Calculations on the (100) face of orthorhombic Cs<sub>2</sub>MgCl<sub>4</sub> in Pnma, #62 (terminated by Cs over 2 Cl, Cl, Mg and Cs, from the bulk band edges) with DFT-HSE06 yield an EA of 1.34 eV.